aqueous-phase Si–N bond breaking by HF in silicon nitride modeled by the Si(NH2)2(OH)-NHSiH3 cluster, 3 additional explicit waters, etchant concentration 1 mol/L, associative mechanism, alternative to the lowest-energy path located
functional: PBE0-D3(BJ)/SMD//B3LYP-D4
remark: this method missed its lab check; ωB97M-V's Si-N barriers are far below those from measured etch rates
effective activation Gibbs energy at 25 °C (maximum rise above the lowest preceding minimum, reactants included): 47.3 kJ/mol

wurtzite GaN with Zn on 16.7% of the cation sites and Ta on 8.33% of the cation sites, stress-free, one quasi-random Ga36Zn8Ta4N48 cell, single domain
functional: hybrid DFT (HSE06)
remark: not checked against measurements
piezoelectric constant e33: 0.85 C/m2
piezoelectric constant e31: -0.33 C/m2
piezoelectric constant e15: -0.22 C/m2
effective thin-film piezoelectric coefficient e31,f: -0.59 C/m2

polar o-Hf0.5Zr0.5O2 co-doped on the cation sublattice with Ba (6.25%) and Ta (12.5%), no applied stress, one SQS realization with cell contents Hf13Zr13Ta4Ba2O64
functional: DFT (r2SCAN)
remark: not checked against measurements
ε∞ (mean): 4.96

Mo (Im-3m), Br interstitial (Br_i), additional low-lying site, Br in 8-fold Mo coordination, offset by 1.76 Å from the nearest unrelaxed Mo position
functional: DFT (r2SCAN)
remark: not checked against measurements; the small cell strains the interstitial, raising its energy
relative energy (above r2SCAN's most stable site, which has Br next to 5 Mo, host Mo displaced off the lattice sites; without zero-point energy): 0.03 eV

T-phase (P42/nmc) Hf0.5Zr0.5O2 (100) film with 8 layers of metal ions and vacuum on both sides, indices based on a 3.6 × 3.6 × 5.2 Å unit cell, alternating Hf/Zr layers, 1 NH substituted for O per 37 Å² on each side
functional: r2SCAN+rVV10
remark: not checked against measurements
energy of the parent bulk crystal relative to the bulk monoclinic (P21/c) phase: 94.5 meV per cation

gas-phase reaction AlH2(Me-amd) → AlH2(CH3) + CH3NCNCH3, Me-amd: N,N'-dimethylacetamidinate
functional: RPBE//PBE0-D3(BJ)
remark: the same calculation in ωB97M-V missed its lab check on main-group barriers; a bond opens before this saddle, over an unknown barrier
one-step enthalpy of activation, 298 K: 215.4 kJ/mol

AlN (P63mc), ordered substitutional alloy with Be occupying 1/8 of the Al sites, wurtzite-type, uncharged Al7BeN8 cell in space group P3m1, [0001] tensile loading with all other stresses relaxed to zero
functional: DFT (r2SCAN)
lateral strain ε_lat parallel to [2-1-10] at 1% axial extension: -0.3 %
lateral strain ε_lat parallel to [2-1-10] at 2.5% axial extension: -0.7 %
lateral strain ε_lat parallel to [2-1-10] at 5% axial extension: -1.2 %
lateral strain ε_lat parallel to [2-1-10] at 7.5% axial extension: -1.5 %
lateral strain ε_lat parallel to [2-1-10] at 8.8% axial extension: -1.7 %
lateral strain ε_lat parallel to [2-1-10] at 10% axial extension: -1.8 %

TiSi2(010) (Fddd), outer planes as cut: Si/Si/Ti/Si at depths of 0.0/0.6/1.4/2.1 Å, axes: 4.8 × 8.3 × 8.5 Å
functional: optB88-vdW//rev-vdW-DF2
remark: not checked against measurements
work function Φ: 4.57 eV
measured: TiSi2 (Fddd): work function = 3.95 eV

(2×1)-reconstructed Si(100) with each dimer capped by one OH and one H (OH groups all on the same side of the row), Mo(CO)6 adsorbed, in-plane cell area 1.18 nm², pressure of the gas 10 Pa
functional: transition-state theory on HSE06-D3(BJ)//r2SCAN+rVV10
remark: not checked against measurements
log10(equilibrium coverage) of the molecularly adsorbed species at 250 °C, as a fraction of sites and with reactions neglected: -8.4

antipolar Pbca phase of HfO2, epitaxial constraint: polar phase (101), biaxial strain +2%, orientation chosen by lowest energy for this phase
functional: HSE06 on r2SCAN+rVV10 geometries
remark: not checked against measurements
computed band gap: 5.92 eV

amorphous Al2O3 surface with an OH density of 7.2 nm⁻², MoO2Cl2 adsorbed on a full inhibitor layer of CF3C2H4SH (bound by CF3C2H4SH + OH* → C3H4SF3* + H2O; 2.7 per nm²), supercell area of 1.11 nm²
functional: ωB97M-V//r2SCAN+rVV10
remark: not checked against measurements; one patch of a glass that a learned potential made; the slab has a lower form
adsorption energy for molecular (undissociated) adsorption, negative if favourable: -1.35 eV

high-pressure orthorhombic WO2
functional: RPBE//rev-vdW-DF2
remark: not checked against measurements
Gibbs free energy of formation at 200 °C from solid W and O2 gas at 1 bar (harmonic approximation): -1.390 eV atom⁻¹
Gibbs free energy of formation at 300 °C from solid W and O2 gas at 1 bar (harmonic approximation): -1.327 eV atom⁻¹
Gibbs free energy of formation at 400 °C from solid W and O2 gas at 1 bar (harmonic approximation): -1.264 eV atom⁻¹

adsorbed Mo monomer on clean TaN(100) (cubic, distorted), not reacted with the substrate
functional: DFT (PBEsol)
remark: the same calculation in r2SCAN+rVV10 missed its lab check; rests on an intact structure that is metastable against reacting with the surface; a soft, vacancy-free slab, unlike the real crystal
energy released on adsorbing a free atom from vacuum (positive if exothermic): 3.90 eV

hydrogen interstitial defect in amorphous In-Ga-Zn oxide of metal composition In:Ga:Zn = 1:1:2, average over samples
functional: HISS + transition-state theory with r2SCAN prefactors
remark: a learned potential made the glass; the activation energy is too high, to judge by measurements
log10 of the effective defect diffusivity in cm²/s at 100 °C, Fermi level at the conduction band minimum, including trapping at charge -1: -19.0
log10 of the effective defect diffusivity in cm²/s at 200 °C, Fermi level at the conduction band minimum, including trapping at charge -1: -15.3
log10 of the effective defect diffusivity in cm²/s at 300 °C, Fermi level at the conduction band minimum, including trapping at charge -1: -12.9
log10 of the effective defect diffusivity in cm²/s at 400 °C, Fermi level at the conduction band minimum, including trapping at charge -1: -11.2

one palladium atom on an unsupported InSe monolayer with one selenium vacancy on the upper side, relaxed adsorption configuration, approached from below
functional: r2SCAN+rVV10
QB(Pd): -0.20 e
μ_Pd (Hirshfeld): 0.00 Bohr magnetons
total magnetisation: 0 Bohr magnetons
minimum Pd–Se separation: 2.52 Å
minimum Pd–In separation: 2.61 Å

isolated neutral Au–Au atom pair, vs. Ecm, classical scattering on the repulsive part of V(r), lowest state found
functional: scalar-relativistic PBE0
remark: not checked against measurements
momentum transfer cross-section σmt at a collision energy of 100 eV: 5.95 Å²
momentum transfer cross-section σmt at a collision energy of 300 eV: 3.97 Å²
momentum transfer cross-section σmt at a collision energy of 1000 eV: 2.34 Å²
momentum transfer cross-section σmt at a collision energy of 3000 eV: 1.36 Å²